Computed values

MoSi₂ (molybdenum disilicide) (I4/mmm), self-supporting film (orientation (001), thickness 1.17 nm), 9 atomic planes, both sides ending in Si 1.29 Å above the adjacent Mo plane as cut, ordered F overlayer adsorbed on the upper side at 9.7 atoms nm⁻², current in the [110] direction at 300 K by RPBE on rescaled r²SCAN geometries (remark: not checked against measurements) → ballistic conductance per unit width 5.35 G₀/nm, G_ballistic/A 0.350 ×10¹⁵ S/m², ballistic conductance per unit area normalised by its bulk value 3.02, σ/σ_bulk (same constant τ) 2.31, ballistic conductance normalized to the clean-film value in the same crystallographic direction 1.42
TiN (titanium mononitride) (Fm3̄m), self-supporting film (orientation (110), thickness 0.75 nm), 5-layer slab at 300 K, current in the [001] direction by RPBE on rescaled r²SCAN geometries (remark: not checked against measurements) → conductance per unit width in the ballistic limit (Fermi energy shifted by -0.2 eV) 8.40 G₀/nm, conductance per unit width in the ballistic limit (Fermi energy shifted by -0.1 eV) 7.94 G₀/nm, conductance per unit width in the ballistic limit (Fermi energy shifted by +0.1 eV) 8.81 G₀/nm, conductance per unit width in the ballistic limit (Fermi energy shifted by +0.2 eV) 10.6 G₀/nm
Al₃Sc (scandium trialuminide) (Pm3̄m), self-supporting film (orientation (110), thickness 0.72 nm), 5 atomic layers, Al-terminated on both sides, ordered Cl adlayer of 4.2 atoms/nm² on the top surface, T = 300 K, transport along [11̄0] by RPBE on rescaled r²SCAN geometries (remark: not checked against measurements) → conductance per unit width in the ballistic limit (Fermi energy shifted by -0.2 eV) 5.51 G₀/nm, conductance per unit width in the ballistic limit (Fermi energy shifted by -0.1 eV) 5.46 G₀/nm, conductance per unit width in the ballistic limit (Fermi energy shifted by +0.1 eV) 4.25 G₀/nm, conductance per unit width in the ballistic limit (Fermi energy shifted by +0.2 eV) 4.30 G₀/nm
TaN (tantalum mononitride) (P6̄m2), self-supporting film (orientation (101̄0), thickness 1.78 nm), asymmetric slab of 14 atomic layers, Ta-terminated top surface, T = 300 K, transport along [0001] by RPBE on rescaled r²SCAN geometries (remark: not checked against measurements) → ballistic conductance per unit width 7.05 G₀/nm, G_ballistic/A 0.304 ×10¹⁵ S/m², ballistic conductance per unit area normalised by its bulk value 10.9, σ/σ_bulk (same constant τ) 10.1
NiSi₂ (nickel disilicide) (Fm3̄m), self-supporting film (orientation (110), thickness 0.76 nm), 4-layer slab at 300 K, current in the [001] direction by PBEsol on rescaled r²SCAN geometries (remark: not checked against measurements) → ballistic conductance per unit width 5.53 G₀/nm, G_ballistic/A 0.562 ×10¹⁵ S/m², ballistic conductance per unit area normalised by its bulk value 1.02, σ/σ_bulk (same constant τ) 0.817
Mo₃Si (trimolybdenum silicide) (Pm3̄n), self-supporting film (orientation (111), thickness 0.46 nm), 7-atomic-layer slab, Si termination on both surfaces, 300 K, current ∥ [12̄1] by DFT (r2SCAN) (remark: not checked against measurements) → ballistic conductance per unit width 1.80 G₀/nm, G_ballistic/A 0.303 ×10¹⁵ S/m², ballistic conductance per unit area normalised by its bulk value 0.382, σ/σ_bulk (same constant τ) 0.0980
NbSi₂ (niobium disilicide) (P6₂22), self-supporting film (orientation (101̄0), thickness 0.37 nm), atomic layers: 5, termination: Si on both faces, as-cut spacing to next Si layer: 0.66 Å, temperature: 300 K, transport direction: [0001] by DFT (r2SCAN) (remark: not checked against measurements) → ballistic conductance per unit width 1.78 G₀/nm, G_ballistic/A 0.373 ×10¹⁵ S/m², ballistic conductance per unit area normalised by its bulk value 1.10, σ/σ_bulk (same constant τ) 1.04
NbAs (niobium arsenide) (I4₁md), self-supporting film (orientation (001), thickness 0.59 nm), 4 atomic layers thick, inequivalent surfaces, Nb-terminated top covered by an ordered oxygen overlayer at 8.3 atoms nm⁻², T = 300 K, current ∥ the less conductive in-plane ⟨100⟩ axis by PBEsol + non-self-consistent spin-orbit coupling on rescaled r²SCAN geometries (remark: not checked against measurements) → conductance per unit width in the ballistic limit (Fermi energy shifted by -0.2 eV) 3.40 G₀/nm, conductance per unit width in the ballistic limit (Fermi energy shifted by -0.1 eV) 2.94 G₀/nm, conductance per unit width in the ballistic limit (Fermi energy shifted by +0.1 eV) 3.18 G₀/nm, conductance per unit width in the ballistic limit (Fermi energy shifted by +0.2 eV) 3.34 G₀/nm